First-principles data

Crystal; Symmetry; Case; Theory; Remark; Surface energy [J/m²]
Co2GaGe2 (0001) surface; No. 164; 9.4-Å-thick slab; rMS-RPBEl; doubtful: it includes the strain energy of another functional's geometry; 1.2
Heusler ScPd2Al; Fm-3m; (110) surface, 4.5 Å film; HSE06; doubtful: it includes the strain energy of another functional's geometry; 1.3
Zr2TiN (11-20) surface; No. 194; 7.9-Å-thick slab; HSE06; doubtful: it includes the strain energy of another functional's geometry; 2.1
Mg8LaSb6 (10-11) surface; No. 148; 13.3-Å-thick slab; PET-OMat-S (machine-learned potential); -; 0.5